Simulation summary

MnK2S2 [Ibam, orthorhombic]; r2SCAN+rVV10; electron density of states mass: 0.53 m_e; effective density of conduction states at 300 K: 9.6e+18 per cm³; distance to the next conduction band of its spin: 0.24 eV; hole mass: 6.1 m_e; hole density of states mass: 8.0 m_e; effective density of valence states at 300 K: 5.6e+20 per cm³
FeS6F2 [P-1]; r2SCAN+rVV10; electron density of states mass: 2.0 m_e; effective density of conduction states at 300 K: 7.3e+19 per cm³; distance to the next conduction band of its spin: 0.38 eV; hole mass: 12 m_e; hole density of states mass: 14 m_e; effective density of valence states at 300 K: 1.3e+21 per cm³
CeLaNa2F8 [I-4m2, tetragonal]; r2SCAN+U; electron density of states mass: 21 m_e; effective density of conduction states at 300 K: 2.4e+21 per cm³; distance to the next conduction band of its spin: 0.02 eV; distance to the conduction bottom of the other spin: 0.85 eV; hole density of states mass: 32 m_e; effective density of valence states at 300 K: 4.4e+21 per cm³
Na2PbO2 [Pbcn]; DFT-r2SCAN; electron density of states mass: 2.5 m_e; effective density of conduction states at 300 K: 9.6e+19 per cm³; distance to the next conduction band: 0.00 eV; hole mass: 3.4 m_e; hole density of states mass: 5.5 m_e; effective density of valence states at 300 K: 3.2e+20 per cm³